Calculated properties

non-crystalline In–Ga–Zn oxide with [In]:[Ga]:[Zn] = 1:3:2, Zn atom (bonded to 5 O; 3.23 Å from the defect) at interstitial H (charge -1; as H on metal; nearest metals Zn at 1.7 Å, In at 1.8 Å, Ga at 2.8 Å, In at 3.2 Å and Zn at 3.2 Å) by HSE06 on r2SCAN geometries (remark: such values missed their lab check; a learned potential made the glass; the structure isn't a minimum in HSE06; usually not the lowest form at this charge) => C_Q(⁶⁷Zn) -16.6 MHz
amorphous-phase InGaZnO4, Zn atom (bonded to 4 O; 3.01 Å from the defect) at an O vacancy (charge +2; the missing O was bonded to 3 In; nearest metals In at 2.1 Å, In at 2.2 Å, In at 2.2 Å, Zn at 3.0 Å and In at 3.2 Å) by LAK on r2SCAN geometries (remark: such values missed their lab check; a learned potential made the glass) => C_Q(⁶⁷Zn) 25.3 MHz
non-crystalline In–Ga–Zn oxide with [In]:[Ga]:[Zn] = 1:3:6, Zn atom (neighbours O at 2.01, 2.08 and 2.11 Å; H at 1.70 Å; nearest metal Ga at 2.97 Å; 1.7 Å from the defect) at interstitial H (charge -1; as H on metal; nearest metals Zn at 1.7 Å, Zn at 1.7 Å, Zn at 2.9 Å, Ga at 3.0 Å and Zn at 3.3 Å) by HSE06 on r2SCAN geometries (remark: such values missed their lab check; a learned potential made the glass; usually not the lowest form at this charge; includes a lasting rearrangement of the glass) => C_Q(⁶⁷Zn) -12.8 MHz, η (EFG) 0.54
amorphous In-Ga-Zn oxide (In:Ga:Zn = 2:1:2), Zn atom (bonded to 5 O; 3.84 Å from the defect) at an O vacancy holding one H (charge +1; as H on metal; the missing O was bonded to 1 In, 1 Ga and 1 Zn; nearest metals Ga at 1.8 Å, Zn at 1.9 Å, In at 2.2 Å, In at 3.5 Å and Ga at 3.5 Å) by r²SCAN (remark: such values missed their lab check; a learned potential made the glass) => C_Q(⁶⁷Zn) 6.4 MHz, η (EFG) 0.70
non-crystalline In–Ga–Zn oxide with [In]:[Ga]:[Zn] = 1:1:2, Zn atom (bonded to 5 O; 3.55 Å from the defect) at an O vacancy (charge 0; the missing O was bonded to 2 Ga and 1 Zn; nearest metals Ga at 1.6 Å, Ga at 1.6 Å, Zn at 2.4 Å, Zn at 3.2 Å and Zn at 3.6 Å) by r²SCAN (remark: such values missed their lab check; a learned potential made the glass) => C_Q(⁶⁷Zn) 23.6 MHz, η (EFG) 0.27
amorphous InZnO_x (In/Zn = 1/2), Zn atom (bonded to 4 O; 3.57 Å from the defect) at an O vacancy (charge +2; the missing O was bonded to 2 In and 2 Zn; nearest metals In at 2.2 Å, Zn at 2.3 Å, Zn at 2.4 Å, In at 2.6 Å and Zn at 3.4 Å) by HSE06 on r2SCAN geometries (remark: such values missed their lab check; a learned potential made the glass; includes a lasting rearrangement of the glass) => C_Q(⁶⁷Zn) -27.6 MHz
non-crystalline In–Ga–Zn oxide with [In]:[Ga]:[Zn] = 3:1:1, Zn atom (neighbours O at 1.94, 2.00 and 2.00 Å; H at 1.93 Å; nearest metal In at 3.09 Å; 1.93 Å from the defect) at an O vacancy holding one H (charge +1; as H on metal; the missing O was bonded to 2 In and 2 Zn; nearest metals Zn at 2.0 Å, In at 2.1 Å, In at 2.4 Å, Zn at 2.6 Å and Zn at 3.1 Å) by HSE06 on r2SCAN geometries (remark: such values missed their lab check; a learned potential made the glass) => C_Q(⁶⁷Zn) 31.7 MHz, η (EFG) 0.84
non-crystalline In–Ga–Zn oxide with [In]:[Ga]:[Zn] = 5:1:6, Zn atom (bonded to 4 O at 1.92 to 2.01 Å), quenched structure 3, no defects by r2SCAN with semicore states (remark: such values missed their lab check; a learned potential made the glass) => C_Q(⁶⁷Zn) 17.1 MHz
amorphous InZnO_x (In/Zn = 2/1), Zn atom (neighbours O at 1.94, 1.95 and 1.97 Å; H at 1.78 Å; nearest metal Zn at 2.97 Å; 1.78 Å from the defect) at an O vacancy holding two H (charge 0; as two H on metals; the missing O was bonded to 2 In and 2 Zn; nearest metals In at 2.1 Å, Zn at 2.2 Å, Zn at 2.3 Å, In at 2.3 Å and Zn at 3.3 Å) by HSE06 on r2SCAN geometries (remark: such values missed their lab check; a learned potential made the glass) => C_Q(⁶⁷Zn) 29.5 MHz, η (EFG) 0.61
amorphous InZnO_x (In/Zn = 1/1), Zn atom (bonded to 4 O; 2.67 Å from the defect) at interstitial H (charge -1; as a hydroxyl; nearest metals In at 2.6 Å, In at 2.6 Å, Zn at 2.7 Å, In at 2.7 Å and In at 2.9 Å) by LAK on r2SCAN geometries (remark: such values missed their lab check; a learned potential made the glass; it may ionize in a larger cell; metals trap two of the electrons, and in HSE06 such forms are almost never as stable as charge +1) => C_Q(⁶⁷Zn) 24.0 MHz
amorphous In-Ga-Zn oxide (In:Ga:Zn = 1:1:4), Zn atom (bonded to 4 O; 3.94 Å from the defect) at an O vacancy holding one H (charge -1; as H on metal; the missing O was bonded to 1 In, 1 Ga and 1 Zn; nearest metals Ga at 2.0 Å, In at 2.1 Å, Zn at 2.4 Å, In at 3.2 Å and Zn at 3.5 Å) by HSE06 on r2SCAN geometries (remark: such values missed their lab check; a learned potential made the glass; it may ionize in a larger cell; metals trap two of the electrons, and in HSE06 such forms are almost never as stable as charge +1; the sign means little, as η is near 1) => C_Q(⁶⁷Zn) -14.9 MHz
amorphous In-Ga-Zn oxide (In:Ga:Zn = 2:1:1), Zn atom (bonded to 5 O at 2.01 to 2.34 Å), defect-free, quenched sample 4 by r²SCAN (remark: such values missed their lab check; a learned potential made the glass) => C_Q(⁶⁷Zn) 4.9 MHz, η (EFG) 0.40
amorphous In-Zn oxide (In:Zn = 1:3), Zn atom (bonded to 5 O; to 4 O without the defect; 2.91 Å from the defect) at an O vacancy (charge +2; the missing O was bonded to 1 In and 4 Zn; nearest metals Zn at 2.0 Å, Zn at 2.0 Å, In at 2.3 Å, Zn at 2.8 Å and Zn at 2.9 Å) by LAK on r2SCAN geometries (remark: such values missed their lab check; a learned potential made the glass; the sign means little, as η is near 1) => C_Q(⁶⁷Zn) 17.3 MHz
non-crystalline In–Ga–Zn oxide with [In]:[Ga]:[Zn] = 3:1:2, Zn atom (bonded to 5 O at 1.95 to 2.22 Å), quenched structure 6, no defects by HSE06 on r2SCAN geometries (remark: such values missed their lab check; a learned potential made the glass) => C_Q(⁶⁷Zn) -16.8 MHz
amorphous InZnO_x (In/Zn = 1/5), Zn atom (bonded to 4 O; 2.61 Å from the defect) at interstitial H (charge -1; as H on metal; nearest metals Zn at 1.7 Å, Zn at 1.9 Å, Zn at 2.3 Å, Zn at 2.6 Å and Zn at 3.1 Å) by r²SCAN (remark: such values missed their lab check; a learned potential made the glass; usually not the lowest form at this charge) => C_Q(⁶⁷Zn) -25.1 MHz, η (EFG) 0.37
non-crystalline In–Ga–Zn oxide with [In]:[Ga]:[Zn] = 3:2:1, Zn atom (bonded to 5 O; to 4 O without the defect; 2.34 Å from the defect) at interstitial H (charge -1; as a hydroxyl; nearest metals Zn at 2.3 Å, Ga at 2.5 Å, In at 2.7 Å, In at 2.7 Å and In at 2.7 Å) by r²SCAN (remark: such values missed their lab check; a learned potential made the glass; it may ionize in a larger cell; metals trap two of the electrons, and in HSE06 such forms are almost never as stable as charge +1; includes a lasting rearrangement of the glass) => C_Q(⁶⁷Zn) 14.7 MHz, η (EFG) 0.68